1. α-SiO2(0001) (quartz) with 9.7 geminal Si–OH groups per nm², C atom (in C12H33N4Zr; bonded to 3 H and C; C-C 1.51 Å) of reacted Zr(NEtMe)4 (turned into C12H33N4Zr (with H from the slab, on O)), coverage 0.70 per nm²: HSE06 ΔSCF on r2SCAN+rVV10 geometries (remark: not checked against measurements; other products may be lower) core-level C 1s binding-energy shift (relative to C bonded to 3 H and C in gaseous Zr(NEtMe)4) 0.60 eV